Relaxed structures from a DFT study of Pt on Al's site in InAl7N8 (Cm)

They can include metastable forms and reference structures, such as a clean host or a free molecule. Learned potentials proposed many of the starting structures, and made any amorphous part.

A periodic cell (Al27In4N32Pt, charge +1), relaxed in r2SCAN with forces of up to 0.11 eV/Å left:
64
Lattice="-5.0701 6.3149 5.4776 5.0701 6.3149 -5.4776 -5.1002 6.3149 -5.4806" pbc="T T T"
Al -0.022 11.007 -8.207
N -0.752 9.481 -7.44
Al -2.629 9.462 -7.3
Pt -2.514 12.632 -7.303
Al -2.629 15.8 -7.301
N -0.479 12.63 -7.178
Al -0.054 6.315 -5.462
N -3.178 9.485 -5.457
In 0.004 9.466 -5.489
N 2.11 9.487 -5.483
In -5.058 12.63 -5.488
N -3.175 15.776 -5.457
Al -5.127 9.481 -5.441
Al -5.125 15.78 -5.44
N -2.914 12.629 -5.288
Al 2.54 7.889 -4.6
N -0.709 7.781 -4.5
Al -2.574 7.886 -4.547
N -5.76 7.999 -4.462
N -5.741 10.95 -4.471
Al -2.508 10.992 -4.464
N -5.74 14.311 -4.471
Al -2.508 14.266 -4.464
N -5.76 17.261 -4.462
N -0.645 11.135 -4.44
N 1.799 7.937 -2.85
N 1.8 4.696 -2.849
Al -0.104 4.752 -2.758
Al -0.106 7.88 -2.759
N -3.19 4.727 -2.72
Al -5.092 7.94 -2.73
N -3.19 7.904 -2.72
Al -5.11 11.033 -2.724
N -3.195 11.017 -2.695
Al -0.011 11.06 -2.704
Al -5.111 14.227 -2.724
N -3.195 14.244 -2.695
N -0.724 6.316 -1.953
N -5.822 9.464 -1.961
N -0.724 12.631 -1.966
Al -2.506 3.168 -1.823
N -0.586 3.165 -1.813
Al -2.615 6.316 -1.809
Al -2.506 9.463 -1.823
N -0.585 9.466 -1.811
Al -7.586 12.631 -1.829
N -5.672 12.63 -1.83
Al -2.614 12.63 -1.845
N -3.132 6.315 0.048
In -5.062 9.479 -0.011
N -2.958 9.459 -0.005
N -8.073 12.631 -0.011
N -3.166 12.631 -0.006
Al -5.054 6.315 0.149
Al -7.644 11.062 0.931
Al -2.53 11.057 0.879
Al -2.518 4.736 0.958
N -5.715 7.811 1.038
Al -2.518 7.895 0.959
N -5.778 11.164 0.978
N -3.171 4.753 2.763
Al -5.081 7.886 2.774
N -3.171 7.879 2.763
In -5.071 6.316 5.464

A periodic cell (Al27In4N32Pt, charge +1, atomic moments summing to 1.6 μB), relaxed in r2SCAN with forces of up to 0.12 eV/Å left:
64
Lattice="-5.0701 6.3149 5.4776 5.0701 6.3149 -5.4776 -5.1002 6.3149 -5.4806" pbc="T T T"
Al -0.018 10.99 -8.219
N -0.742 9.469 -7.437
Al -2.621 9.429 -7.297
Pt -2.514 12.632 -7.284
N -0.483 12.63 -7.252
Al -2.621 15.832 -7.297
Al -0.046 6.315 -5.451
N 1.91 6.316 -5.456
N -3.176 9.471 -5.454
In 0.002 9.471 -5.487
N 2.106 9.491 -5.486
N -3.176 15.79 -5.454
Al -5.127 9.475 -5.446
Al -5.127 15.785 -5.446
N -2.979 12.63 -5.311
Al 2.542 7.907 -4.58
N -0.69 7.786 -4.486
Al -2.562 7.884 -4.54
N -5.758 8.001 -4.468
N -5.75 10.942 -4.468
Al -2.526 10.991 -4.478
N -0.661 11.149 -4.453
N -5.75 14.318 -4.468
Al -2.527 14.269 -4.478
N -5.759 17.259 -4.468
N 1.83 4.612 -2.812
N 1.83 8.02 -2.813
N -3.184 4.725 -2.72
Al -0.077 4.73 -2.747
N -3.184 7.906 -2.72
Al -0.077 7.901 -2.747
Al -5.088 7.956 -2.741
Al -5.107 11.04 -2.722
N -3.195 11.025 -2.7
Al -0.017 11.069 -2.71
Al -5.107 14.221 -2.722
N -3.195 14.235 -2.7
N -0.7 6.315 -1.969
N -5.813 9.477 -1.96
N -0.728 12.63 -1.96
Al -2.509 3.163 -1.824
N -0.594 3.155 -1.812
Al -2.601 6.316 -1.823
Al -2.509 9.468 -1.824
N -0.594 9.476 -1.812
Al -7.586 12.631 -1.829
N -5.669 12.63 -1.822
Al -2.612 12.63 -1.831
N -3.14 6.316 0.032
In -0.013 6.315 0.001
In -5.068 9.475 -0.01
N -2.964 9.454 -0.008
N -8.061 12.631 -0.004
Al -5.068 6.315 0.114
Al -2.529 11.039 0.899
Al -7.632 11.062 0.938
Al -2.531 4.735 0.96
N -5.731 7.797 1.024
Al -2.531 7.896 0.96
N -5.761 11.16 0.992
N -3.175 4.771 2.763
Al -5.087 7.876 2.768
N -3.176 7.86 2.763
In -5.063 6.315 5.464

A periodic cell (Al27In4N32Pt, charge +3), relaxed in r2SCAN:
64
Lattice="-5.0701 6.3149 5.4776 5.0701 6.3149 -5.4776 -5.1002 6.3149 -5.4806" pbc="T T T"
Al -0.012 10.959 -8.242
N -0.751 9.467 -7.433
Al -2.608 9.385 -7.257
Pt -2.549 12.63 -7.34
N -0.562 12.63 -7.279
N -2.98 6.315 -5.478
N 1.902 6.315 -5.456
In -0.01 9.473 -5.481
N 2.091 9.477 -5.47
N -3.006 12.63 -5.455
Al -0.055 6.315 -5.449
N -3.186 9.464 -5.448
N -3.187 15.795 -5.448
Al 2.555 7.891 -4.619
N -0.681 7.785 -4.47
Al -2.564 7.879 -4.53
N -5.765 7.994 -4.471
N -5.764 10.931 -4.462
Al -2.538 10.965 -4.481
N -0.689 11.152 -4.458
N -5.764 14.328 -4.462
Al -2.538 14.294 -4.481
N -5.766 17.265 -4.472
Al -5.082 7.985 -2.764
N -3.196 4.722 -2.711
Al -0.144 4.74 -2.718
N 1.848 4.711 -2.739
N -3.196 7.908 -2.711
Al -0.144 7.89 -2.718
N 1.848 7.918 -2.739
Al -5.118 11.046 -2.719
N -3.206 11.036 -2.716
Al -0.039 11.07 -2.711
Al -5.118 14.213 -2.719
N -3.206 14.224 -2.716
N -5.821 9.477 -1.956
N -0.735 12.63 -1.958
N -0.734 6.315 -1.945
Al -2.524 3.154 -1.819
N -0.601 3.156 -1.81
Al -2.631 6.315 -1.815
Al -2.524 9.476 -1.819
N -0.601 9.474 -1.81
Al -7.679 9.559 -1.779
Al -7.59 12.63 -1.827
N -5.68 12.63 -1.818
Al -2.616 12.63 -1.838
Al -0.038 3.157 0.035
N -3.166 6.315 0.036
In -0.084 6.314 0.024
In -5.08 9.471 -0.004
N -2.979 9.467 0.007
Al -0.038 9.473 0.035
Al -5.079 6.315 0.136
Al -7.634 11.066 0.948
Al -2.515 11.054 0.859
Al -2.547 4.728 0.961
N -5.759 7.793 1.019
Al -2.547 7.902 0.961
N -5.751 11.16 1.008
N -3.194 4.756 2.759
Al -5.109 7.874 2.767
N -3.194 7.874 2.76
In -5.05 6.315 5.456

A periodic cell (Al27In4N32Pt, charge -1), relaxed in r2SCAN with forces of up to 0.17 eV/Å left:
64
Lattice="-5.0701 6.3149 5.4776 5.0701 6.3149 -5.4776 -5.1002 6.3149 -5.4806" pbc="T T T"
Al -0.072 11.004 -8.187
N -0.748 9.439 -7.443
Al -2.648 9.453 -7.335
Al -2.607 15.781 -7.297
N -0.452 12.591 -7.195
Pt -2.476 13.14 -7.246
Al -0.056 6.296 -5.456
N -3.185 9.449 -5.459
In 0.007 9.441 -5.497
N 2.11 9.492 -5.519
In -5.025 12.601 -5.536
Al -0.003 12.604 -5.365
N -3.195 15.794 -5.439
N -2.92 12.574 -5.287
Al -2.596 7.87 -4.551
Al 2.524 7.897 -4.607
N -0.735 7.763 -4.515
N -5.768 7.991 -4.46
N -5.742 10.94 -4.482
Al -2.507 10.969 -4.495
Al -2.516 14.225 -4.52
N -5.738 14.279 -4.487
N -5.776 17.238 -4.459
N -0.635 11.108 -4.438
N 1.719 8.167 -2.959
N 1.783 4.515 -2.849
Al -0.023 4.71 -2.757
Al -0.115 7.882 -2.778
N -3.213 4.714 -2.725
Al -5.129 7.906 -2.697
N -3.197 7.891 -2.728
Al -5.095 11.036 -2.739
N -3.187 11.007 -2.712
Al 0.006 11.04 -2.702
Al -5.105 14.207 -2.738
N -3.192 14.22 -2.714
N -0.731 6.294 -1.984
N -5.782 9.498 -1.963
N -0.723 12.609 -1.963
N -0.613 3.128 -1.809
Al -2.513 3.157 -1.85
Al -2.625 6.296 -1.819
Al -2.522 9.449 -1.831
N -0.612 9.46 -1.811
Al -7.587 12.613 -1.825
N -5.665 12.619 -1.828
Al -2.611 12.611 -1.848
Al -0.032 3.146 0.031
N -3.134 6.297 0.043
N -2.954 9.428 -0.023
In -5.057 9.468 -0.001
Al -0.04 9.455 0.039
N -8.091 12.614 -0.006
N -3.17 12.612 0.001
In -0.023 12.607 -0.001
Al -7.653 11.051 0.944
Al -2.522 4.723 0.961
N -5.711 7.786 1.037
Al -2.522 7.872 0.959
Al -2.564 11.013 0.968
N -5.789 11.151 0.985
N -3.156 4.765 2.775
N -3.164 7.823 2.769
Al -5.072 7.867 2.774

A periodic cell (Al27In4N32Pt, charge -1, atomic moments summing to 1.6 μB), relaxed in r2SCAN with forces of up to 0.11 eV/Å left:
64
Lattice="-5.0701 6.3149 5.4776 5.0701 6.3149 -5.4776 -5.1002 6.3149 -5.4806" pbc="T T T"
Al -0.017 11.029 -8.19
N -0.747 9.476 -7.44
Pt -2.404 12.631 -7.409
Al -2.64 9.479 -7.313
Al -2.64 15.782 -7.314
N -0.271 12.629 -7.212
N -3.013 6.315 -5.479
Al -0.046 6.315 -5.452
N 1.906 6.316 -5.466
In 5.053 6.315 -5.476
N -3.18 9.481 -5.455
In 0.006 9.473 -5.486
N 2.11 9.497 -5.486
In -5.043 12.629 -5.528
N -3.179 15.779 -5.456
Al -5.129 9.482 -5.441
Al -5.128 15.78 -5.44
N -2.98 12.632 -5.248
N -0.713 7.782 -4.508
Al -2.573 7.894 -4.546
Al 2.525 7.904 -4.539
N -5.758 8.01 -4.457
N -5.744 10.951 -4.47
Al -2.534 11.031 -4.487
Al -2.531 14.231 -4.484
N -5.743 14.31 -4.471
N -5.757 17.251 -4.457
N -0.652 11.144 -4.44
N 1.749 4.564 -2.863
N 1.746 8.069 -2.863
Al -0.089 4.741 -2.754
Al -0.092 7.89 -2.754
N -3.167 4.7 -2.736
Al -5.089 7.916 -2.712
N -3.17 7.929 -2.735
Al -5.109 11.033 -2.727
N -3.198 11.019 -2.686
Al -0.011 11.062 -2.704
Al -5.108 14.229 -2.727
N -3.198 14.243 -2.684
N -0.757 6.315 -1.973
N -5.817 9.47 -1.963
N -0.728 12.631 -1.959
N -0.605 3.148 -1.803
Al -2.508 3.162 -1.821
Al -2.658 6.315 -1.816
Al -2.508 9.469 -1.825
N -0.605 9.484 -1.802
Al -7.591 12.63 -1.822
N -5.672 12.631 -1.823
Al -2.619 12.63 -1.835
N -2.959 9.448 -0.012
In -5.063 9.473 -0.009
Al -5.057 6.315 0.109
N -3.115 6.317 0.07
Al -2.545 11.041 0.937
Al -7.642 11.051 0.93
Al -2.516 4.74 0.967
N -5.72 7.802 1.038
Al -2.515 7.893 0.968
N -5.782 11.162 0.971
N -3.17 4.772 2.775
Al -5.08 7.885 2.774
N -3.169 7.86 2.776

A periodic cell (Al27In4N32Pt, charge -3), relaxed in r2SCAN with forces of up to 0.25 eV/Å left:
64
Lattice="-5.0701 6.3149 5.4776 5.0701 6.3149 -5.4776 -5.1002 6.3149 -5.4806" pbc="T T T"
Al -0.137 11.057 -8.167
Pt -2.161 12.286 -7.634
N -0.717 9.407 -7.427
Al -2.614 9.542 -7.299
Al -2.64 15.776 -7.305
N -3.025 6.329 -5.461
N 1.896 6.318 -5.465
In 0.012 9.475 -5.473
N 2.11 9.491 -5.454
Al -5.108 15.746 -5.458
Al -0.047 6.312 -5.441
In 5.035 6.317 -5.444
Al -5.135 9.49 -5.441
N -3.185 9.488 -5.444
N -3.17 15.773 -5.447
N -3.008 12.64 -5.226
N -0.715 7.779 -4.502
Al -2.572 7.912 -4.535
N -5.747 8.031 -4.456
N -5.744 10.955 -4.464
Al -2.544 11.063 -4.502
Al -2.546 14.211 -4.487
N -5.739 14.291 -4.473
N -5.706 17.199 -4.512
Al 2.525 7.868 -4.444
N -0.651 11.153 -4.424
N 1.611 4.462 -2.879
N 1.725 8.133 -2.827
N -3.211 4.684 -2.726
Al -0.17 4.742 -2.743
Al -5.094 7.947 -2.703
Al -0.076 7.888 -2.742
N -3.159 7.982 -2.744
Al -5.099 11.04 -2.725
N -3.192 11.025 -2.671
Al -0.005 11.062 -2.688
Al -5.091 14.202 -2.734
N -3.192 14.238 -2.671
N -0.83 6.326 -1.975
N -5.812 9.497 -1.944
N -0.723 12.636 -1.943
N -0.655 3.14 -1.779
Al -2.548 3.162 -1.799
Al -2.791 6.33 -1.801
Al -2.502 9.485 -1.802
N -0.612 9.488 -1.799
Al -7.594 12.646 -1.802
N -5.674 12.621 -1.814
Al -2.617 12.633 -1.821
N -5.159 6.411 -1.702
In 0.079 6.307 -0.09
In -5.047 9.486 0.014
N -2.948 9.468 0.014
Al -5.068 6.339 0.128
N -3.113 6.322 0.127
Al -2.515 4.738 0.993
Al -2.51 7.907 0.995
Al -7.686 11.048 0.951
Al -2.507 11.093 1.038
N -5.828 11.169 0.966
N -5.728 7.82 1.067
N -3.166 4.793 2.806
Al -5.078 7.903 2.799
N -3.166 7.87 2.807

A periodic cell (Al27In4N32Pt, charge -2, atomic moments summing to 0.8 μB), relaxed in r2SCAN with forces of up to 0.20 eV/Å left:
64
Lattice="-5.0701 6.3149 5.4776 5.0701 6.3149 -5.4776 -5.1002 6.3149 -5.4806" pbc="T T T"
Al -0.046 11.014 -8.186
N -0.743 9.447 -7.443
Al -2.642 9.469 -7.328
Pt -2.483 13.143 -7.287
Al -2.611 15.743 -7.302
N -0.333 12.577 -7.217
In -5.016 12.616 -5.558
Al -0.048 6.305 -5.456
In 0.015 9.447 -5.494
N -3.181 9.457 -5.456
N 2.117 9.505 -5.529
Al -5.127 9.473 -5.45
Al -0.013 12.604 -5.388
N -3.198 15.805 -5.437
N -2.968 12.575 -5.217
Al 2.532 7.908 -4.588
N -0.741 7.767 -4.521
Al -2.598 7.878 -4.542
N -5.757 8.004 -4.475
N -5.742 10.948 -4.484
Al -2.521 10.99 -4.484
Al -2.528 14.212 -4.535
N -5.742 14.289 -4.484
N -5.774 17.243 -4.455
N -0.64 11.112 -4.434
N 1.678 8.225 -3.007
N 1.772 4.514 -2.848
Al -0.031 4.725 -2.756
Al -0.111 7.887 -2.771
N -3.186 4.699 -2.739
Al -5.162 7.884 -2.69
N -3.202 7.911 -2.732
Al -5.093 11.038 -2.743
N -3.188 11.004 -2.69
Al 0.008 11.04 -2.7
Al -5.099 14.215 -2.741
N -3.189 14.231 -2.706
N -0.767 6.298 -1.991
N -5.783 9.506 -1.967
N -0.721 12.614 -1.962
Al -2.504 3.159 -1.853
Al -2.612 12.619 -1.85
N -0.606 3.132 -1.809
Al -2.67 6.303 -1.82
Al -2.528 9.449 -1.821
N -0.625 9.471 -1.799
Al -7.587 12.615 -1.823
N -5.664 12.626 -1.829
N -2.959 9.433 -0.011
In -5.062 9.464 -0.007
Al -0.039 9.461 0.04
N -8.09 12.618 -0.004
N -3.164 12.619 0
In -0.023 12.612 0.004
N -3.128 6.303 0.064
Al -7.643 11.052 0.939
Al -2.518 4.728 0.967
N -5.713 7.786 1.036
Al -2.52 7.877 0.966
Al -2.562 11.026 0.979
N -5.78 11.157 0.975
N -3.154 4.769 2.784
N -3.162 7.831 2.778
Al -5.071 7.872 2.77

A periodic cell (Al27In4N32Pt, atomic moments summing to 0.8 μB), relaxed in r2SCAN with forces of up to 0.12 eV/Å left:
64
Lattice="-5.0701 6.3149 5.4776 5.0701 6.3149 -5.4776 -5.1002 6.3149 -5.4806" pbc="T T T"
Al -0.042 10.992 -8.199
N -0.744 9.447 -7.441
Al -2.628 9.463 -7.301
Pt -2.518 12.912 -7.3
Al -2.636 15.819 -7.323
N -0.461 12.587 -7.21
Al -0.054 6.3 -5.457
In 0.011 9.444 -5.493
N -3.183 9.451 -5.453
N 2.114 9.497 -5.52
In -5.046 12.605 -5.51
N -3.182 15.765 -5.464
Al -0.006 12.599 -5.365
N -2.932 12.563 -5.285
Al 2.531 7.906 -4.611
N -0.727 7.765 -4.511
Al -2.588 7.867 -4.547
N -5.763 7.988 -4.468
N -5.748 10.934 -4.478
Al -2.515 10.962 -4.474
Al -2.522 14.217 -4.497
N -5.743 14.286 -4.481
N -5.766 17.24 -4.462
N -0.645 11.109 -4.44
N 1.751 8.103 -2.931
N 1.821 4.629 -2.799
Al -0.109 7.89 -2.776
N -3.195 4.713 -2.733
Al -0.051 4.736 -2.749
Al -5.109 7.907 -2.721
N -3.194 7.894 -2.72
Al -5.11 11.021 -2.733
N -3.198 10.999 -2.695
Al -0.011 11.051 -2.705
Al -5.109 14.206 -2.733
N -3.194 14.22 -2.71
N -0.723 6.309 -1.972
N -5.819 9.462 -1.968
N -0.73 12.618 -1.966
Al -2.506 3.158 -1.85
N -0.594 3.146 -1.82
Al -2.618 6.3 -1.819
Al -2.52 9.452 -1.813
N -0.606 9.463 -1.81
Al -7.589 12.631 -1.83
N -5.671 12.614 -1.828
Al -2.618 12.612 -1.843
Al -0.029 3.147 0.031
N -3.14 6.306 0.038
N -2.967 9.448 0.005
In -5.073 9.459 -0.013
Al -0.036 9.451 0.037
N -8.08 12.609 -0.01
N -3.168 12.623 0.004
In -0.011 12.61 -0.011
Al -2.525 4.731 0.95
Al -7.64 11.041 0.931
Al -2.544 11.044 0.94
N -5.721 7.78 1.028
Al -2.523 7.88 0.96
N -5.77 11.147 0.986
N -3.172 4.78 2.759
Al -5.082 7.871 2.768
N -3.172 7.864 2.765

A periodic cell (Al27In4N32Pt, atomic moments summing to 2.4 μB), relaxed in r2SCAN with forces of up to 0.10 eV/Å left:
64
Lattice="-5.0701 6.3149 5.4776 5.0701 6.3149 -5.4776 -5.1002 6.3149 -5.4806" pbc="T T T"
Al -0.003 11.012 -8.209
N -0.74 9.475 -7.439
Pt -2.483 12.631 -7.373
Al -2.625 9.438 -7.3
N -0.353 12.63 -7.266
Al -2.625 15.823 -7.3
N -2.994 6.315 -5.476
N -3.176 9.472 -5.453
In 0 9.478 -5.486
N 2.104 9.494 -5.485
N -3.176 15.788 -5.453
Al -0.041 6.315 -5.445
N 1.912 6.316 -5.45
Al -5.127 9.476 -5.443
Al -5.128 15.785 -5.443
N -3.027 12.63 -5.298
Al 2.537 7.912 -4.555
N -0.689 7.787 -4.49
Al -2.556 7.891 -4.539
N -5.756 8.005 -4.462
N -5.755 10.938 -4.464
Al -2.544 11.022 -4.491
N -0.667 11.156 -4.455
Al -2.544 14.239 -4.491
N -5.755 14.322 -4.464
N -5.756 17.256 -4.462
N 1.802 4.58 -2.818
N 1.802 8.052 -2.818
N -3.164 4.707 -2.729
Al -0.078 4.733 -2.739
Al -5.073 7.933 -2.731
N -3.164 7.924 -2.729
Al -0.079 7.898 -2.739
Al -5.107 11.036 -2.723
N -3.196 11.026 -2.692
Al -0.021 11.07 -2.713
Al -5.107 14.224 -2.724
N -3.196 14.235 -2.692
N -0.729 6.315 -1.973
N -5.81 9.471 -1.962
N -0.729 12.63 -1.956
N -0.598 3.146 -1.807
Al -2.506 3.159 -1.824
Al -2.629 6.315 -1.826
Al -2.506 9.472 -1.824
N -0.599 9.486 -1.807
Al -7.588 12.63 -1.824
N -5.669 12.63 -1.818
Al -2.616 12.63 -1.827
N -3.128 6.316 0.046
In -0.012 6.315 -0.014
In -5.07 9.468 -0.009
N -2.966 9.452 -0.007
Al -5.067 6.316 0.085
Al -2.533 11.034 0.922
Al -7.626 11.054 0.939
Al -2.528 4.737 0.964
N -5.737 7.79 1.023
Al -2.528 7.895 0.964
N -5.759 11.159 0.987
N -3.177 4.775 2.769
Al -5.09 7.875 2.765
N -3.177 7.856 2.769
In -5.07 6.316 5.473

A periodic cell (Al27In4N32Pt, charge +2, atomic moments summing to 0.8 μB), relaxed in r2SCAN with forces of up to 0.12 eV/Å left:
64
Lattice="-5.0701 6.3149 5.4776 5.0701 6.3149 -5.4776 -5.1002 6.3149 -5.4806" pbc="T T T"
Al -0.008 10.981 -8.229
N -0.745 9.476 -7.438
Al -2.613 9.422 -7.28
Pt -2.525 12.631 -7.311
Al -2.613 15.839 -7.28
N -0.518 12.63 -7.233
Al -0.047 6.315 -5.456
N 1.91 6.316 -5.471
N -3.174 9.476 -5.453
In 0.003 9.471 -5.487
N 2.108 9.483 -5.477
N -3.174 15.785 -5.453
Al -5.125 9.477 -5.445
N -2.956 12.63 -5.356
Al -5.125 15.784 -5.445
Al 2.554 7.89 -4.61
N -0.686 7.785 -4.486
Al -2.56 7.882 -4.54
N -5.756 7.997 -4.47
N -5.747 10.94 -4.467
Al -2.52 10.98 -4.47
N -5.747 14.32 -4.467
Al -2.52 14.28 -4.47
N -5.756 17.264 -4.47
N -0.662 11.145 -4.45
N 1.835 4.706 -2.801
N 1.835 7.925 -2.801
Al -5.079 7.965 -2.752
N -3.186 4.726 -2.716
Al -0.114 4.747 -2.741
N -3.186 7.905 -2.717
Al -0.114 7.884 -2.741
Al -5.109 11.041 -2.721
N -3.195 11.025 -2.703
Al -0.02 11.066 -2.708
Al -5.109 14.22 -2.721
N -3.195 14.236 -2.703
N -0.719 6.316 -1.95
N -5.816 9.47 -1.96
N -0.724 12.63 -1.963
Al -2.508 3.162 -1.822
N -0.585 3.163 -1.814
Al -2.613 6.316 -1.813
Al -2.508 9.469 -1.822
N -0.585 9.468 -1.813
Al -7.582 12.631 -1.829
N -5.67 12.631 -1.823
Al -2.609 12.63 -1.841
N -3.148 6.316 0.039
In -0.02 6.315 0.012
In -5.067 9.476 -0.009
N -2.963 9.463 0
N -8.054 12.631 -0.006
Al -5.065 6.315 0.139
Al -7.63 11.064 0.938
Al -2.517 11.056 0.867
Al -2.528 4.733 0.958
N -5.732 7.801 1.028
Al -2.528 7.898 0.958
N -5.757 11.161 0.992
N -3.177 4.755 2.759
Al -5.09 7.88 2.77
N -3.177 7.876 2.759
In -5.052 6.315 5.456

A periodic cell (Al27In4N32Pt, charge +1, atomic moments summing to 1.6 μB), relaxed in r2SCAN with forces of up to 0.16 eV/Å left:
64
Lattice="-5.0701 6.3149 5.4776 5.0701 6.3149 -5.4776 -5.1002 6.3149 -5.4806" pbc="T T T"
Al -0.036 11.04 -8.195
Al -2.626 9.492 -7.356
N -0.74 9.47 -7.431
Al -2.525 12.631 -7.3
N -0.606 12.628 -7.287
Al -2.634 15.796 -7.301
N 1.921 6.317 -5.457
In -0.002 9.463 -5.487
N 2.106 9.462 -5.469
N -3.272 9.636 -5.539
In -5.09 12.627 -5.466
N -2.985 12.655 -5.474
N -3.175 15.784 -5.451
Al -0.042 12.624 -5.437
Al -5.12 15.789 -5.43
Pt -2.588 7.92 -4.535
Al 2.546 7.885 -4.521
N -5.725 8.001 -4.465
N -5.785 10.949 -4.458
Al -2.548 11.106 -4.509
N -0.675 11.141 -4.466
Al -2.547 14.216 -4.52
N -5.76 14.321 -4.465
N -5.748 17.265 -4.462
N -0.594 7.704 -4.441
N -3.191 4.728 -2.712
Al -0.017 4.753 -2.72
N 1.894 4.774 -2.724
Al -5.149 7.916 -2.692
Al -0.004 7.866 -2.654
N 1.898 7.879 -2.716
Al -5.105 11.026 -2.731
N -3.188 11.041 -2.712
Al -0.019 11.068 -2.722
Al -5.098 14.229 -2.73
N -3.191 14.233 -2.717
N -3.22 7.945 -2.535
N -5.821 9.483 -1.954
N -0.72 12.629 -1.962
N -0.722 6.305 -1.94
Al -7.56 12.625 -1.913
Al -2.517 3.155 -1.833
N -0.605 3.157 -1.828
Al -2.597 6.288 -1.786
Al -2.481 9.528 -1.778
N -0.575 9.477 -1.807
N -5.654 12.627 -1.835
Al -2.61 12.645 -1.832
N -8.022 12.505 -0.098
Al -0.102 3.187 0.017
N -3.166 6.312 0.044
In -5.065 9.444 -0.008
N -2.96 9.491 0.032
Al -5.083 12.553 -0.003
Al -2.534 7.9 0.949
Al -2.553 4.736 0.955
N -5.744 7.773 1.015
Al -7.588 10.999 0.978
N -5.726 11.133 1.013
Al -2.529 11.065 0.962
N -3.184 4.748 2.754
Al -5.094 7.878 2.752
N -3.175 7.884 2.76
In -5.058 6.304 5.46

A periodic cell (Al27In4N32Pt, charge +3), relaxed in r2SCAN with forces of up to 0.13 eV/Å left:
64
Lattice="-5.0701 6.3149 5.4776 5.0701 6.3149 -5.4776 -5.1002 6.3149 -5.4806" pbc="T T T"
Al -0.049 11.035 -8.198
Al -2.602 9.48 -7.412
N -0.738 9.462 -7.428
Al -2.539 12.625 -7.301
N -0.616 12.623 -7.29
Al -2.638 15.797 -7.3
In 0.03 9.509 -5.51
N 2.12 9.464 -5.459
N -3.232 9.557 -5.484
In -5.103 12.634 -5.474
N -2.997 12.639 -5.476
N -3.183 15.797 -5.451
N 1.89 6.322 -5.446
Al -0.048 12.635 -5.441
Al -5.133 15.782 -5.426
N -0.723 7.753 -4.463
Al 2.531 7.883 -4.516
N -5.727 7.987 -4.474
Pt -2.663 7.965 -4.542
N -5.779 10.95 -4.464
N -0.66 11.146 -4.462
Al -2.515 11.153 -4.468
Al -2.555 14.215 -4.516
N -5.769 14.318 -4.465
N -5.779 17.246 -4.456
N -3.206 4.711 -2.704
Al -0.025 4.754 -2.723
N 1.883 4.76 -2.712
Al -5.209 7.896 -2.699
N -3.218 7.912 -2.654
N 1.878 7.88 -2.719
Al -5.114 11.024 -2.731
N -3.196 11.038 -2.71
Al -0.016 11.075 -2.716
Al -5.104 14.222 -2.735
N -3.2 14.229 -2.718
Al -0.017 7.884 -2.641
N -0.73 6.313 -1.957
N -5.82 9.472 -1.961
N -0.737 12.63 -1.967
Al -7.56 12.638 -1.914
Al -2.521 3.14 -1.835
N -0.603 3.159 -1.828
Al -2.588 6.232 -1.775
N -0.584 9.483 -1.809
Al -2.471 9.559 -1.774
N -5.671 12.625 -1.829
Al -2.63 12.65 -1.827
Al -0.178 3.178 0.011
N -3.172 6.317 0.029
In -5.092 9.451 -0.005
N -2.984 9.47 0.009
N -8.063 12.584 -0.009
Al -5.104 12.552 -0.019
In -0.066 12.586 -0.025
Al -2.54 7.893 0.943
Al -2.553 4.747 0.968
N -5.756 7.775 1.015
Al -7.599 10.977 1.011
Al -2.56 11.052 0.958
N -5.745 11.15 1.012
N -3.181 4.762 2.778
Al -5.104 7.877 2.751
N -3.184 7.879 2.764

A periodic cell (Al27In4N32Pt, charge -1), relaxed in r2SCAN with forces of up to 0.13 eV/Å left:
64
Lattice="-5.0701 6.3149 5.4776 5.0701 6.3149 -5.4776 -5.1002 6.3149 -5.4806" pbc="T T T"
Al -0.027 11.039 -8.208
N -0.714 9.475 -7.467
Al -2.616 9.467 -7.33
Al -2.533 12.614 -7.301
N -0.628 12.602 -7.288
Al -2.649 15.782 -7.294
N -3.378 9.824 -5.614
In -5.005 6.346 -5.457
N 1.928 6.297 -5.462
In -0.037 9.419 -5.485
N 2.089 9.45 -5.464
In -5.093 12.6 -5.47
N -2.987 12.673 -5.466
Al -0.04 12.606 -5.447
Al -5.131 15.784 -5.44
N -3.183 15.771 -5.439
Pt -2.505 8.115 -5.017
N -0.556 7.644 -4.468
Al 2.521 7.867 -4.514
Al -2.565 11.109 -4.502
N -0.682 11.134 -4.463
Al -2.548 14.217 -4.519
N -5.757 14.306 -4.472
N -5.728 17.276 -4.48
N -5.773 7.997 -4.444
N -5.823 10.95 -4.439
N -3.186 4.709 -2.704
Al -0.002 4.726 -2.72
N 1.907 4.763 -2.747
Al -0.051 7.833 -2.695
Al -5.092 7.904 -2.69
N 1.873 7.864 -2.708
Al -5.115 11.011 -2.727
N -3.195 11.034 -2.704
Al -0.032 11.053 -2.711
Al -5.096 14.216 -2.733
N -3.184 14.215 -2.711
N -3.28 7.909 -2.433
N -5.844 9.472 -1.954
N -0.729 6.27 -1.937
Al -7.56 12.628 -1.868
N -0.706 12.62 -1.934
Al -2.527 3.149 -1.82
N -0.62 3.135 -1.823
Al -2.627 6.32 -1.804
Al -2.516 9.444 -1.814
N -0.586 9.451 -1.817
N -5.646 12.613 -1.846
Al -2.598 12.621 -1.816
N -7.967 12.451 -0.061
Al -0.127 3.186 0.042
In -5.027 9.411 -0.035
N -2.93 9.492 0.042
Al -5.083 12.527 0.002
N -3.171 6.276 0.062
Al -2.537 7.881 0.937
Al -2.582 4.719 0.973
N -5.745 7.758 1.012
Al -7.571 10.99 0.991
N -5.704 11.079 1.013
Al -2.508 11.062 0.953
N -3.186 7.868 2.731
N -3.202 4.737 2.77
Al -5.095 7.863 2.753
